{"compound": "Sn2Ge4SeSTe4", "space_group": "Pm", "method": "RPBE", "remark": "doubtful: it includes the strain energy of another functional's geometry", "mixing energy relative to SnGe2SeTe2 and SnGe2STe2 in the P3m1 structure [meV per atom]": 0.307}